{"formula": "4H-SiC", "sg": "P6_3mc", "case": "Al_Si-F_i complex, 4H polytype, charge 0, Cs symmetry, local vibrational mode: the highest of 4, mainly a stretch of C-F", "xc": "PBEsol at r2SCAN's lattice", "remark": "may lie within the host's longitudinal optical band", "harmonic wavenumber ν̃ [cm-1]": 953}